DFT results

r2SCAN meta-GGA predicts that SrLa (P4/nmm) has an average Bader charge of Sr of 0.55 e and an average Bader charge of La of -0.53 e.